Computed values

[DFT (PBEsol)] PtNiAl2 [Pmmm], (110) surface, 8.5 Å film (remark: doubtful: it includes the strain energy of another functional's geometry): surface energy = 1.67 J/m2
[WC] (110) rocksalt LiCl surface, 12.6 Å thick film (remark: doubtful: it includes the strain energy of another functional's geometry): surface energy = 0.36 J/m2
[MACE-MPA-0 (machine-learned potential)] NiZnSb [F-43m], (110) surface, 10.3 Å film: surface energy = 0.78 J/m2
[DFT-LDA] (100) Ag3Al surface [Pmmn], 9.2 Å thick film (remark: doubtful: it includes the strain energy of another functional's geometry): surface energy = 1.32 J/m2